Experiment gives GaSe (phase not stated) an electron affinity of 3.35 eV. A sheet of GaSe [P-6m2] (3 layers) was studied in LDA, where its CBM depth below vacuum equals 4.17 eV.
A sheet of bismuth telluroiodide [P3m1, #156] (3 ML) was studied in PBEsol+D3(BJ), where its electron effective mass equals 0.34 mₑ.
Within PBEsol, Fe2BaPAs [I4mm, #107] is found to have a unit cell dimension a of 3.844 Å, a lattice parameter c of 12.33 Å, a density ρ of 6.468 g cm⁻³, a ⟨d_NN⟩ of 2.438 Å and a minimum atomic pair distance r_min of 2.186 Å.
Within PBE, the (11-20) surface of Sn2GeSTe2 [P3m1] (6.3 Å film) (remark: doubtful: it includes the strain energy of another functional's geometry) is found to have a surface energy per unit area of 0.29 J m-2.
C substituting for N (next to 3 Hf and 3 Zr) in HfZr2N3 [P-3m1] (1 in 12) was studied in PBEsol, where its D(E) averaged from about 0.4 eV below to about 0.4 eV above E_F equals 0.302 states/eV per atom.
Neutral silicon on the iridium site in PtIrSi2 [P21/m, #11] (32-atom supercell, elemental reference states) was studied in PET-OMAD-S (machine-learned potential), where its defect formation energy equals 2.19 eV.
Sn2PbSSe2 [P-3m1, #164] was studied in PET-OMat-S (machine-learned potential), where its lowest optical phonon frequency at Γ (imaginary shown as negative) equals -31.43 cm-1.
Within PBE, NbWB4 [P-6m2] is found to have a unit cell dimension a of 3.038 Å and a lattice parameter c of 14.35 Å.
A sheet of TaNbMo2O11 [R3m] (1 layer) was studied in PBE+D3(BJ), where its ⟨d_NN⟩ equals 1.813 Å, its z_max − z_min of the atomic positions equals 9.184 Å and its unit cell dimension a equals 5.690 Å.
Within r2SCAN, the (010) surface of Zr2SiGe [P21/m] (3.9 Å film) (remark: doubtful: it includes the strain energy of another functional's geometry) is found to have a surface energy per unit area of 1.77 J m-2.
Within PBE, the (100) surface of TaW [P2/m] (9.4 Å film) is found to have a surface energy per unit area of 3.15 J m-2.
NbSiC2 [P3m1, #156] was studied in PBE, where its unit cell dimension a equals 3.218 Å, its lattice parameter c equals 5.549 Å, its density ρ equals 4.838 g cm⁻³, its ⟨d_NN⟩ equals 1.966 Å and its minimum atomic pair distance r_min equals 1.931 Å.
Zn3SO2 (110) [Cmc21, #36] (5.2 Å thick layer) was studied in PW91, where its ionization energy equals 6.35 eV.
The (001) surface of GeSiO4 [P21] (21.4 Å film) was studied in MACE-MPA-0 (machine-learned potential), where its surface energy per unit area equals 1.39 J m-2.
Within optB88-vdW, AlGaIn2N4 (11-20) [P3m1, #156] (8.4 Å thick layer) is found to have an ionization energy of 5.59 eV.
A nitrogen atom occupying a carbon lattice site (site 1 of 2) in hafnium carbide [P63mc, #186] (6.25% N substitution) was studied in PBEsol (remark: doubtful), where its net spin magnetisation per cell equals 0.119 Bohr magnetons and its highest spin magnetic moment among all atomic sites equals 0.008 Bohr magnetons.
Within PBEsol, Al2InP2As [P3m1, #156] is found to have a unit cell dimension a of 4.013 Å, a lattice parameter c of 9.816 Å, a density ρ of 3.707 g cm⁻³, a ⟨d_NN⟩ of 2.401 Å and a minimum atomic pair distance r_min of 2.353 Å.
Within PBEsol, ordered Sn0.5Ge0.5 (11-20) [P3m1, #156] (slab thickness 4.3 Å, H-passivated) is found to have an ionization energy of 4.92 eV.
When Mg (P63/mmc) is measured, a = 3.21 Å (hex) and the density is 1.74 g/cm³ (cast). hcp Mg [P63/mmc] was studied in PBE, where its unit cell dimension a equals 3.201 Å, its lattice parameter c equals 5.158 Å, its density ρ equals 1.764 g cm⁻³, its ⟨d_NN⟩ equals 3.173 Å and its mean separation ⟨d⟩ between magnesium and its 12 closest neighbors equals 3.187 Å.
The (11-20) surface of wurtzite SiGe [P63mc] (7.8 Å film, hydrogen-capped) was studied in LDA, where its CBM depth below vacuum equals 3.35 eV.
Within PET-OMat-S (machine-learned potential), Al2Ga7InAs10 [Pm, #6] is found to have a V/N of 24.3 Å³/atom.
In2AlP2As [I-4m2, #119] was studied in PBEsol, where its unit cell dimension a equals 4.103 Å and its lattice parameter c equals 17.41 Å.
NbSiAs (100) [P4/nmm, #129] (5.3 Å thick layer) was studied in PBE, where its electron work function equals 4.51 eV.
Within PBEsol, SnSi2CGe2 [Cm, #8] is found to have a formation enthalpy of 0.34 eV per atom.
Within PET-OMAD-S (machine-learned potential), NbTaTi2C4 [Cm, #8] is found to have a V/N of 10.4 Å³/atom.
Within PBE, a (111) film of copper (approximately 10 Å thick) is found to have an electron work function of 4.82 eV.
WMoO6 [Pm] was studied in GLLB-SC, where its computed min. direct gap equals 3.704 eV.
YAlO3 [P3m1] was studied in RPBE, where its electron effective mass equals 0.40 mₑ.
Within r2SCAN, ordered Ga0.25Al0.75As (11-20) [P-3m1, #164] (9.3 Å thick layer) is found to have a D(E) averaged from about 0.2 eV below to about 0.2 eV above E_F of 0.317 states/eV per atom.
Within r2SCAN, neutral silicon on the tin site in GeSi2C2Sn [P3m1, #156] (24-atom supercell, elemental reference states) is found to have a defect formation energy of -0.96 eV.
As measured, NbN (phase not stated) has a work function of 3.92 eV. The (11-20) surface of WC-type NbN [P-6m2] (4.4 Å film) was studied in PBE, where its electron work function equals 3.79 eV.
Zn4Na4SiCSe2 [I4mm, #107] was studied in PBEsol, where its hole conductivity effective mass (directional harmonic mean) equals 1.355 mₑ and its ΔE_mix vs. P4mm Na2Zn2CSe and P4mm Na2Zn2SiSe equals -8.250 meV per atom.